GaMe3 adsorbed on bare Si(111), with adatoms and rest atoms (2×2), coverage 0.65 per nm², reacted: split into GaC2H6 (on Si) and CH3 (on Si), 1 Ga-C bond opened; RPBE-D3//r²SCAN+rVV10 (remark: the same calculation in r2SCAN+rVV10 missed its lab check; other products may be lower); reactive adsorption energy from the gas (negative if exothermic) -2.23 eV
bond-breaking step HCOOH* → HCO* + OH* on Ir(211) with a pre-adsorbed (EtCp) layer of 1.6 nm⁻², 1.82 nm² cell; harmonic transition-state theory on RPBE//rev-vdW-DF2 (remark: any barrier to entering the layer is left out); log10 of the reaction probability per collision from the gas (300 °C, if the layer doesn't block it) -9.1
InP, vanadium dopant on an indium site, in its lowest form at each charge; r²SCAN; relaxation volume (charge 0) -10.7 Å³; slope of the formation energy with tensile biaxial strain in the (001) plane (charge 0) 41 meV/%; slope of the formation energy with tensile strain under uniaxial stress along [110] (charge 0) 21 meV/%
CNTi$_2$ (I4$_1$/amd), nickel interstitial (Ni$_\text{i}$), an ordered alloy; PBEsol on r²SCAN geometries (remark: not checked against measurements); solution energy (against bulk Ni) 5.24 eV
the reaction H2* → 2 H* on Al/Rh-terminated RhAl(110) precovered with 4.9 I per nm², 1.01 nm² cell; rev-vdW-DF2 (remark: not checked against measurements); reaction energy (each species adsorbed separately) -0.50 eV
diamond (C), arsenic–vacancy pair (V$_\text{C}$–As$_\text{C}$), net spin 2 μB at charge +1 and 1 μB at charge 0; HISS (remark: this method missed its lab check); transition level above valence band (+1/0) 0.81 eV; transition level below conduction band (+1/0) 5.21 eV
a-InGaZnO$_4$ (low density, 5.24 g/cc), O atom (bonded to 1 In and 3 Zn; to 2 In and 2 Zn without the defect; 3.70 Å from the defect) at interstitial H (charge +1; as a hydroxyl; nearest metals Ga at 2.4 Å, Ga at 2.6 Å, In at 2.8 Å, In at 3.1 Å and Zn at 3.3 Å); LAK on r²SCAN geometries (remark: such values missed their lab check; a learned potential made the glass; includes a lasting rearrangement of the glass); quadrupole coupling C_Q of ¹⁷O -2.56 MHz
the reaction Al(C2H5)(dmap)* → Al(dmap)* + C2H5* on Al/Cu-terminated θ-CuAl2(101), dmap: 1-dimethylamino-2-propoxide; harmonic transition-state theory on optB88-vdW//rev-vdW-DF2 (remark: the same calculation in rev-vdW-DF2 missed its lab check on barriers); log10 of the forward rate constant in s⁻¹ (200 °C) 1.6; log10 of the forward rate constant in s⁻¹ (300 °C) 3.5; log10 of the forward rate constant in s⁻¹ (400 °C) 4.8; log10 of the backward rate constant in s⁻¹ (300 °C, per site at unit coverages) 5.2
the reaction Ni(acac)2* → Ni(acac)* + acac* on Ni/Si-terminated NiSi(111) precovered with 7.8 Ni per nm², 1.54 nm² cell, acac: acetylacetonate; rev-vdW-DF2 (remark: this method missed its lab check on clean surfaces' barriers; the surface itself rearranges; DFT didn't follow the whole path); activation barrier from the adsorbed reactant 0.82 eV; energy of the transition state relative to the gas-phase reactant -2.06 eV
hydroxylated anatase TiO2(001), with 4.7 terminal OH per nm², O atom (in CHO2; bonded to C, and to Ti of the surface; one of 2 alike) of the adsorbed product of the step OH* + HCOOH → O2CH* + H2O, coverage 0.78 per nm²; r²SCAN+rVV10 (remark: the real surface's full reconstruction is left out; the product may have lower forms); bond length O-C 1.26 Å; bond length O-Ti (to the surface) 2.05 Å; height above the adsorbate-free surface's top heavy atom 0.4 Å
first transition state in the aqueous cleavage of the Sn-O bond of Sn(OH)3-OIn(OH)2(H2O) (a cluster model of an oxide of In, Ga, Zn or Sn, such as IGZO or ITO) by H2O2 (keeping its O-O bond), 3 further explicit waters, etchant at 1 mol/L, a path on which the metal first binds the new group; at this point: Sn-O forms and H transfer; ωB97M-V/SMD//B3LYP-D4; Sn-O Wiberg bond order (bond to the leaving group) 0.48; intrinsic atomic orbital charge on the central Sn 1.96 e; intrinsic atomic orbital charge on the leaving O -0.87 e; Sn-O Wiberg bond order (forming bond) 0.05
bare tetragonal SrTiO3(001), TiO2-ended, ordered monolayer of the carboxylic acid C13H26O2 (R-COOH → RCOO* + H*, R = dodecyl, H* on a surface anion), 4.95 molecules per nm², 3 per cell; BEEF-vdW on rev-vdW-DF2 geometries (remark: this kind of calculation missed its lab check; such changes were mostly too negative); change in work function on coating (the step in the vacuum level, with no band bending) -0.75 eV
nitrogen diffusion from below toward the Ru(10-11) surface, 1.5 N atoms/nm², from its most stable site up to 2.15 Å deep to that on the surface; r²SCAN+rVV10 on rescaled rev-vdW-DF2 geometries (remark: the same calculation in rev-vdW-DF2 missed its lab check); overall barrier (without zero-point energy) 0.18 eV
hydroxyl-covered monoclinic ZrO$_2$(-111) with a bridging OH density of 4.5 × 10¹⁴ cm⁻², surface O atom (bonded to 3 Zr, and to Zr of the adsorbate; 1.0 Å below the adsorbate-free surface's top heavy atom; one of 2 alike) beside the adsorbed product of the step O-H* + O-Zr(NMe2)3* → (O)2Zr(NMe2)2* + HNMe2 (earlier: Zr(NMe2)4 binds at O-H and loses NMe2 as HNMe2), coverage 0.75 per nm²; r²SCAN ΔSCF on r²SCAN+rVV10 geometries (remark: its lab check passed, but had no case like this; the product may have lower forms); core-level O 1s binding energy (from the vacuum level of the adsorbate-free surface, calibrated to one measured line) 534.26 eV; core-level O 1s binding-energy shift (relative to the substrate's own line) -0.41 eV; initial-state part of the O 1s shift (relative to the substrate's own line) -0.28 eV; final-state (screening) part of the O 1s shift (relative to the substrate's own line) -0.13 eV
amorphous indium zinc oxide with an atomic In:Zn ratio of 2:1, O atom (bonded to 1 In and 2 Zn; 3.46 Å from the defect) at an O vacancy holding one H (charge +1; as H on metal; the missing O was bonded to 3 In and 1 Zn; nearest metals In at 2.0 Å, Zn at 2.2 Å, In at 2.2 Å, In at 2.7 Å and Zn at 3.3 Å); r²SCAN (remark: not checked against measurements; a learned potential made the glass; without the cell's charged background, about 0.2 eV higher per unit of positive charge; with the core hole its sign may differ); initial-state O 1s binding-energy shift (relative to its element's mean in the defect-free film) -0.71 eV; initial-state O 1s binding-energy shift (relative to the same atom without the defect) -0.02 eV
gas-phase ion-pair formation e⁻ + SiH3(NMe2) → SiH3⁻ + NMe2⁺ (rearranged) + e⁻; r²SCAN-D4//ωB97X-D3(BJ) (remark: not checked against measurements); thermochemical threshold energy at 0 K 8.16 eV